Rb3Sc2AlF12 (space group #144)
functional: r2SCAN
r2SCAN-calculated ε_inf: 2.01

Li3Cd2NbO6 (space group #70)
functional: r2SCAN
r2SCAN-calculated ε_inf: 4.47

Mg18GeSe6S13 (space group #148)
functional: r2SCAN
r2SCAN-calculated ε_inf: 5.72

OsIrSiP7 (space group #4)
functional: r2SCAN
r2SCAN-calculated ε_inf: 15.00

BeWO4N2 (space group #186)
functional: r2SCAN
r2SCAN-calculated ε_inf: 2.65

Al2TeO6 (space group #150)
functional: r2SCAN
r2SCAN-calculated ε_inf: 3.51

RbK2Tl2In2I7 (space group #139)
functional: r2SCAN
r2SCAN-calculated ε_inf: 4.35

NaGaH3 (space group #14)
functional: r2SCAN
r2SCAN-calculated ε_inf: 3.44

CdZnIn4Se4S4 (space group F-43m)
functional: r2SCAN
r2SCAN-calculated ε_inf: 7.26

InAlCl4 (space group #14)
functional: r2SCAN
r2SCAN-calculated ε_inf: 3.01

silica sodalite (SiO2)
functional: r2SCAN
r2SCAN-calculated ε_inf: 1.83
expt.: SiO2 (amorphous): electronic permittivity = 2.15 (high-frequency dielectric constant)

ZnBeS2 (space group #33)
functional: r2SCAN
r2SCAN-calculated ε_inf: 5.22

RbY3In2Se6 (space group P-1)
functional: r2SCAN
r2SCAN-calculated ε_inf: 6.93

Zn3Ge5Re4O6N10 (space group R3m)
functional: r2SCAN
r2SCAN-calculated ε_inf: 7.15

CdAl4P4Se (space group R3m)
functional: r2SCAN
r2SCAN-calculated ε_inf: 7.21

CaBe2Al2N4 (space group #83)
functional: r2SCAN
r2SCAN-calculated ε_inf: 4.78

calcite-type AlBO3
functional: r2SCAN
r2SCAN-calculated ε_inf: 3.04

InGeAsO6 (space group #163)
functional: r2SCAN
r2SCAN-calculated ε_inf: 3.91

MgHfN2 (space group #166)
functional: r2SCAN
r2SCAN-calculated ε_inf: 7.18

Cu6P2Se5S3 (space group #6)
functional: r2SCAN
r2SCAN-calculated ε_inf: 10.39

Cd4SeS3 (space group I4/mmm)
functional: r2SCAN
r2SCAN-calculated ε_inf: 8.21

KZn2H5 (space group #62)
functional: r2SCAN
r2SCAN-calculated ε_inf: 3.21

Sr2Ta2O7 (space group #36)
functional: r2SCAN
r2SCAN-calculated ε_inf: 4.12

CaZrN2 (space group I41/amd)
functional: r2SCAN
r2SCAN-calculated ε_inf: 9.76